SiHI2 on Br-covered, Si-terminated TiSi2(111) (C54 phase, Br coverage 8.8 nm⁻²) (simulation cell of 1.36 nm² in the surface plane) was studied in r²SCAN+rVV10//rev-vdW-DF2 (remark: the same calculation in rev-vdW-DF2 missed its lab check on clean surfaces; the surface itself rearranges; the layer rearranges into a lower form than its reference; an adsorbed state may be short-lived; the layer has a lower arrangement that the search missed; the search may have missed a lower arrangement of the layer; may include a further rebuilding of the surface; the layer is metastable), where its formation energy relative to HI(g), SiH4(g) and H2(g) equals -0.53 eV and its weakening of adsorption relative to the clean surface (positive if weaker) equals 1.92 eV.
CH2CH2OH on the (111) surface of rhodium precovered with 3.0 PF3 species per nm² (simulation cell of 1.01 nm² in the surface plane) was studied in rev-vdW-DF2 (remark: this method missed its lab check on clean surfaces), where its formation energy relative to CH4(g), H2O(g) and H2(g) equals 1.29 eV and its weakening of adsorption relative to the clean surface (positive if weaker) equals -0.10 eV.
Within DFT (r2SCAN), a Si vacancy near the Al2O3/Si(001) interface (3.0 Å into the Si from interface 2, the lower (001) face of Si against Al2O3, at a site bonded to 4 Si, Fermi level at the VBM of Si, against Si) (remark: one site in one model; a nearby site is lower; a lower state of another sort isn't counted; not checked against measurements) is found to have an E_form(q = +1) of 4.24 eV.
fluorine substituting for oxygen in amorphous InGaZnO4 with a low density of 4.75 g/cm³ (O site originally coordinated by three Zn (1.95, 2.00, 2.05 Å) and one In (2.06 Å), EF at the CBM, referenced to ½F2 and ½O2) was studied in HISS (remark: a learned potential made the glass; not checked against measurements; one site in one model), where its E_form, charge state +1 equals -0.82 eV.
Within hybrid DFT (HSE06), interstitial In near the a-Al2O3/a-InGa3Zn2O8 interface (1.0 Å into the amorphous Al2O3 from interface 1, bonded to 4 O at charge +3, Fermi level at the VBM of amorphous InGa3Zn2O8, against tetragonal In) (remark: one site in one model; includes a wider rearrangement of the stack; the defect moves or rebonds away from this site; not converged with the cell's size; an unsure charge correction; a hybrid's energy for a metal is a doubtful reference; not checked against measurements) is found to have an E_form(q = +3) of -10.08 eV.
Within optB88-vdW//rev-vdW-DF2, dmap adsorbed on Al-terminated θ-CuAl2(001) precovered with 10.9 O per nm² (1.83 nm² cell, dmap: 1-dimethylamino-2-propoxide) (remark: the same calculation in rev-vdW-DF2 missed its lab check on clean surfaces; the surface itself rearranges; the layer has a lower arrangement that the search missed) is found to have a ΔE_form (ref. CH4(g), H2O(g), NH3(g), H2(g)) of 1.12 eV.
In on Hf's site near the interface of amorphous HfO2 on amorphous InGaZnO4 (0.4 Å into the amorphous HfO2 from interface 1, at a site bonded to 6 O, Fermi level at the VBM of amorphous InGaZnO4, against tetragonal In and hcp Hf) was studied in DFT (r2SCAN) (remark: one site in one model; includes a wider rearrangement of the stack; not converged with the cell's size; not checked against measurements), where its E_form(q = +1) equals 6.53 eV.
CH3CH2O on the (0001) surface of ruthenium precovered with 5.9 CH3 species per nm² (simulation cell of 1.02 nm² in the surface plane) was studied in rev-vdW-DF2 (remark: this method missed its lab check on clean surfaces), where its formation energy relative to CH4(g), H2O(g) and H2(g) equals 1.05 eV and its weakening of adsorption relative to the clean surface (positive if weaker) equals 0.35 eV.